Computed values

r²SCAN run on orthorhombic HfNbSb (space group Pnma) finished: absorptive part of the interband relative permittivity at 3 eV = 14, absorptive part of the interband relative permittivity at 5 eV = 9.0
r²SCAN run on orthorhombic Sr₃Mg₆In₅ (space group Immm) finished: absorptive part of the interband relative permittivity at 3 eV = 11, absorptive part of the interband relative permittivity at 5 eV = 2.9
r²SCAN run on monoclinic RhPdGe₂ (space group P2₁/m) finished: absorptive part of the interband relative permittivity at 3 eV = 16, absorptive part of the interband relative permittivity at 5 eV = 11
r²SCAN run on rhombohedral Sr₃Ni₇B₂ (space group R3̄m) finished: absorptive part of the interband relative permittivity at 0.5 eV = 69, absorptive part of the interband relative permittivity at 0.75 eV = 60, absorptive part of the interband relative permittivity at 1 eV = 35, absorptive part of the interband relative permittivity at 1.25 eV = 27, absorptive part of the interband relative permittivity at 1.5 eV = 26, absorptive part of the interband relative permittivity at 2 eV = 15
r²SCAN run on CaMnFeP2 (space group I-4m2) finished: absorptive part of the interband relative permittivity at 3 eV = 10, absorptive part of the interband relative permittivity at 5 eV = 8.6
r²SCAN run on tetragonal YPt₆Ga (space group P4/mmm) finished: absorptive part of the interband relative permittivity at 0.5 eV = 24, absorptive part of the interband relative permittivity at 0.75 eV = 30, absorptive part of the interband relative permittivity at 1 eV = 32, absorptive part of the interband relative permittivity at 1.25 eV = 32, absorptive part of the interband relative permittivity at 1.5 eV = 27, absorptive part of the interband relative permittivity at 2 eV = 27
r²SCAN run on trigonal YMg₂Ag₂ (space group P3̄m1) finished: absorptive part of the interband relative permittivity at 0.5 eV = 21, absorptive part of the interband relative permittivity at 0.75 eV = 16, absorptive part of the interband relative permittivity at 1 eV = 24, absorptive part of the interband relative permittivity at 1.25 eV = 23, absorptive part of the interband relative permittivity at 1.5 eV = 18, absorptive part of the interband relative permittivity at 2 eV = 15
r2SCAN+rVV10 run on monoclinic La₆CP₂Se₃ (space group C2/m) finished: absorptive part of the interband relative permittivity at 0.5 eV = 5.1, absorptive part of the interband relative permittivity at 0.75 eV = 3.0, absorptive part of the interband relative permittivity at 1 eV = 1.8, absorptive part of the interband relative permittivity at 1.25 eV = 2.0, absorptive part of the interband relative permittivity at 1.5 eV = 2.8, absorptive part of the interband relative permittivity at 2 eV = 2.2
r²SCAN run on CaCoRuSi2 (space group I-4m2) finished: absorptive part of the interband relative permittivity at 0.5 eV = 29, absorptive part of the interband relative permittivity at 0.75 eV = 24, absorptive part of the interband relative permittivity at 1 eV = 22, absorptive part of the interband relative permittivity at 1.25 eV = 17, absorptive part of the interband relative permittivity at 1.5 eV = 19, absorptive part of the interband relative permittivity at 2 eV = 14
r²SCAN run on monoclinic Y₂Au₂In₃ (space group C2/m) finished: absorptive part of the interband relative permittivity at 0.5 eV = 61, absorptive part of the interband relative permittivity at 0.75 eV = 56, absorptive part of the interband relative permittivity at 1 eV = 47, absorptive part of the interband relative permittivity at 1.25 eV = 36, absorptive part of the interband relative permittivity at 1.5 eV = 28, absorptive part of the interband relative permittivity at 2 eV = 20
r²SCAN run on Ni7GaSb2 (space group I4/mmm) finished: absorptive part of the interband relative permittivity at 0.5 eV = 61, absorptive part of the interband relative permittivity at 0.75 eV = 81, absorptive part of the interband relative permittivity at 1 eV = 61, absorptive part of the interband relative permittivity at 1.25 eV = 46, absorptive part of the interband relative permittivity at 1.5 eV = 32, absorptive part of the interband relative permittivity at 2 eV = 17
r²SCAN run on cubic ScCoPtAl (space group F4̄3m) finished: absorptive part of the interband relative permittivity at 3 eV = 12, absorptive part of the interband relative permittivity at 5 eV = 11
r²SCAN run on tetragonal Fe₃CuAl₄ (space group P4/mmm) finished: absorptive part of the interband relative permittivity at 0.5 eV = 72, absorptive part of the interband relative permittivity at 0.75 eV = 53, absorptive part of the interband relative permittivity at 1 eV = 35, absorptive part of the interband relative permittivity at 1.25 eV = 23, absorptive part of the interband relative permittivity at 1.5 eV = 22, absorptive part of the interband relative permittivity at 2 eV = 18
r²SCAN run on tetragonal Fe₄Rh₅Cu (space group P4/mmm) finished: absorptive part of the interband relative permittivity at 3 eV = 22, absorptive part of the interband relative permittivity at 5 eV = 6.3
r²SCAN run on Mo2P3 (space group C2/m) finished: absorptive part of the interband relative permittivity at 0.5 eV = 44, absorptive part of the interband relative permittivity at 0.75 eV = 26, absorptive part of the interband relative permittivity at 1 eV = 19, absorptive part of the interband relative permittivity at 1.25 eV = 20, absorptive part of the interband relative permittivity at 1.5 eV = 20, absorptive part of the interband relative permittivity at 2 eV = 16
r²SCAN run on orthorhombic TaNiP (space group Pnma) finished: absorptive part of the interband relative permittivity at 0.5 eV = 75, absorptive part of the interband relative permittivity at 0.75 eV = 54, absorptive part of the interband relative permittivity at 1 eV = 38, absorptive part of the interband relative permittivity at 1.25 eV = 29, absorptive part of the interband relative permittivity at 1.5 eV = 23, absorptive part of the interband relative permittivity at 2 eV = 19